{"compound": "strontium calcium molybdenum oxide Sr2CaMoO6", "space_group": "Pmmn", "method": "DFT-r2SCAN", "remark": "has imaginary modes; without LO-TO splitting", "top zone-centre optical mode [1/cm]": 844}
{"compound": "Sr4MoO6", "space_group": "C2/c", "method": "r2SCAN+U", "remark": "without LO-TO splitting", "top zone-centre optical mode [1/cm]": 609}